Simulation summary

bare Ru(0001) surface, Cl atom (in Cl4Mo; bonded to Mo, and to Ru of the surface; one of 2 alike) of the adsorbed product of the step MoCl5 → MoCl4* + Cl*, adsorption density 0.99 nm⁻² / PBEsol ΔSCF on r2SCAN+rVV10 geometries (remark: its lab check passed, but had no case like this; the product may have lower forms) / core-level Cl 2p3/2 binding energy (from the Fermi level, calibrated to one measured line) 198.62 eV
bare Si(100), with buckled dimers (p(2×2)), Cl atom (bonded to Si, and to Si of the surface) of intact adsorbed Si2Cl6, coverage 0.85 per nm² / HSE06 ΔSCF on r2SCAN+rVV10 geometries (remark: its lab check passed, but had no case like this; at best metastable, as a reacted form is lower) / core-level Cl 2p3/2 binding energy (from the vacuum level of the adsorbate-free surface, calibrated to one measured line) 205.03 eV
amorphous HfO2 with a surface fluorine density of 6.7 nm⁻², Cl atom (in ClMoO2; bonded to Mo) of reacted MoO2Cl2 (split into ClMoO2 (on Hf and O) and Cl (on Hf)), adsorption density 0.84 nm⁻² / PBEsol ΔSCF on r2SCAN+rVV10 geometries (remark: its lab check passed, but had no case like this; one small patch, and a learned potential made the glass; the surface is metastable, as it has a lower form; other products may be lower) / core-level Cl 2p3/2 binding energy (from the vacuum level of the adsorbate-free surface, calibrated to one measured line) 205.34 eV
InGaZnO4 (amorphous, 6.9 surface OH per nm²), Cl atom (bonded to Ga of the surface) of reacted SiHCl3 (split into Cl2HSi (on O) and Cl (on Ga)), adsorption density 0.86 nm⁻² / HSE06 ΔSCF on r2SCAN+rVV10 geometries (remark: its lab check passed, but had no case like this; one small patch, and a learned potential made the glass; the surface is metastable, as it has a lower form; other products may be lower) / core-level Cl 2p3/2 binding energy (from the vacuum level of the adsorbate-free surface, calibrated to one measured line) 203.56 eV
Mo(110)-(2×1)-O (θ = 1/2, 3-fold hollow sites), Cl atom (bonded to Ti, and to 3 Mo of the surface) of intact adsorbed TiCl4, adsorption density 0.89 nm⁻² / RPBE ΔSCF on r2SCAN+rVV10 geometries (remark: its lab check passed, but had no case like this; partly dissociated, with a bond stretched by over 18%; at best metastable, as a reacted form is lower) / core-level Cl 2p3/2 binding energy (from the Fermi level, calibrated to one measured line) 199.07 eV
Al2O3 (amorphous, 7.2 surface OH per nm²), Cl atom (bonded to Si; Cl-Si 2.21 Å; one of 2 alike) of intact adsorbed Si2Cl6, adsorption density 0.90 nm⁻² / PBEsol ΔSCF on r2SCAN+rVV10 geometries (remark: its lab check passed, but had no case like this; one small patch, and a learned potential made the glass; the surface is metastable, as it has a lower form; a bond of the surface opens) / core-level Cl 2p3/2 binding energy (from the vacuum level of the adsorbate-free surface, calibrated to one measured line) 203.81 eV